Computed values

crystal, symmetry, system, theory, result
triclinic KB3S5, P1, -1.2% [010] uniaxial strain, MACE-MPA-0 (machine-learned potential), min. optical phonon freq. at Γ (imag. as negative) 68.83 1/cm
trigonal Al2In2AsP3, P3m1, -, PET-MAD-S 1.6+D3(BJ) (machine-learned potential), min. optical phonon freq. at Γ (imag. as negative) 43.21 1/cm
HfRhCuSn, F-43m, -, r2SCAN, min. optical phonon freq. at Γ (imag. as negative) 102.1 1/cm
rhombohedral Cd3Mg2S3Se2, R3m, (0001) plane strained biaxially by -1.5%, HSE06, min. optical phonon freq. at Γ (imag. as negative) 27.78 1/cm
tetragonal AuKC2, P4_2/mmc, (001) plane strained biaxially by +1.2%, r2SCAN, min. optical phonon freq. at Γ (imag. as negative) 24.90 1/cm; average ε∞ 3.855; mean long-wavelength refractive index 1.964; ne − no -0.324
monoclinic Mn2TiCrTa2, C2/m, -, PET-OMat-S (machine-learned potential), min. optical phonon freq. at Γ (imag. as negative) 133.4 1/cm
rhombohedral aluminum monoxycarbide (Al2CO), R-3m, (10-10) plane strained biaxially by +1.5%, r2SCAN, "min. optical phonon freq. at Γ (imag. as negative) 149.9 1/cm; mean phonon thermal conductivity κph at a temperature of 300 K 11.20 W/m-K; κL (⊥ c, 300 K) 11.96 W/m-K; c-axis lattice thermal conductivity at room temperature 9.668 W/m-K; orientation-averaged phonon thermal conductivity at room temperature for isotopically pure material 11.21 W/m-K"
rhombohedral MoBr6, R-3, P = 2 GPa, rVV10, min. optical phonon freq. at Γ (imag. as negative) 58.61 1/cm
tetragonal NaSbTe2, P4mm, -, PET-OMat-S (machine-learned potential), min. optical phonon freq. at Γ (imag. as negative) -78.76 1/cm
cubic PdMo3, Pm-3n, -, PBEsol, min. optical phonon freq. at Γ (imag. as negative) 111.3 1/cm
trigonal MoHfS3Te, P3m1, P = 4 GPa, rev-vdW-DF2, min. optical phonon freq. at Γ (imag. as negative) 35.08 1/cm
KNaF2, R-3m, -, r2SCAN, min. optical phonon freq. at Γ (imag. as negative) -95.66 1/cm; average ε∞ 1.675; mean long-wavelength refractive index 1.294; ne − no -0.013
orthorhombic Mg3Sr2O5, Immm, -, SevenNet-l3i5+D3(BJ) (machine-learned potential), min. optical phonon freq. at Γ (imag. as negative) -28.73 1/cm
rhombohedral Zn4Mg3S7, R3m, -, r2SCAN, "min. optical phonon freq. at Γ (imag. as negative) 37.01 1/cm; mean phonon thermal conductivity κph at a temperature of 300 K 15.34 W/m-K; κL (⊥ c, 300 K) 17.41 W/m-K; orientation-averaged phonon thermal conductivity at room temperature for isotopically pure material 16.03 W/m-K"
tetragonal Cu7Ag, P4/mmm, -, SevenNet-0 (machine-learned potential), min. optical phonon freq. at Γ (imag. as negative) 55.26 1/cm
GeTe, P63/mmc, -, PBEsol, min. optical phonon freq. at Γ (imag. as negative) -57.54 1/cm
orthorhombic Al4P2AsSb, Amm2, -, N12, min. optical phonon freq. at Γ (imag. as negative) 64.78 1/cm
Pb2CdS3, Immm, -, PBEsol, min. optical phonon freq. at Γ (imag. as negative) -33.33 1/cm
rhombohedral rubidium hexafluoroiridate(V) (RbIrF6), R-3m, in the KIrF6 lattice, PBEsol, min. optical phonon freq. at Γ (imag. as negative) -40.56 1/cm
AgIn3P2Te2, P-4m2, -, LDA, min. optical phonon freq. at Γ (imag. as negative) 27.88 1/cm
trigonal Ga2Au2LaSr, P-3m1, -, MACE-MPA-0 (machine-learned potential), min. optical phonon freq. at Γ (imag. as negative) 54.11 1/cm
trigonal MoW3S4Te4, P3m1, -, rVV10, min. optical phonon freq. at Γ (imag. as negative) 14.25 1/cm
Zn3CdIn2P2N8, P1, -, HSE06, min. optical phonon freq. at Γ (imag. as negative) 102.0 1/cm
Sr2P2O7, C2/m, -, PBEsol, min. optical phonon freq. at Γ (imag. as negative) 52.58 1/cm; average ε∞ 2.733; mean long-wavelength refractive index 1.653
trigonal Ga3In3Y2N8, P3m1, -, PET-OMat-S (machine-learned potential), min. optical phonon freq. at Γ (imag. as negative) 33.50 1/cm
monoclinic Cd4ZnBeSe6, Cm, in the BeZnCd4S6 lattice, r2SCAN, min. optical phonon freq. at Γ (imag. as negative) 21.00 1/cm; average ε∞ 6.267; mean long-wavelength refractive index 2.503
orthorhombic Mg4HgSe4Te, Imm2, -, PBEsol, min. optical phonon freq. at Γ (imag. as negative) 26.89 1/cm
YOs2GeAs, I4mm, -, HSE03, min. optical phonon freq. at Γ (imag. as negative) 113.8 1/cm
rhombohedral ZnYPO, R-3m, +2.25% [1-100]/[11-20] shear strain, PET-MAD-S 1.6+D3(BJ) (machine-learned potential), min. optical phonon freq. at Γ (imag. as negative) 89.25 1/cm
tetragonal CuRu2Nb, P4/mmm, -, HISS, min. optical phonon freq. at Γ (imag. as negative) 155.2 1/cm
cubic Rh2MnSb, Fm-3m, in the MnCo2Sb lattice, PBEsol, min. optical phonon freq. at Γ (imag. as negative) 118.4 1/cm
rhombohedral thorium nitride fluoride (ThNF), R-3m, (0001) plane strained biaxially by +1.5%, PBEsol, min. optical phonon freq. at Γ (imag. as negative) 98.42 1/cm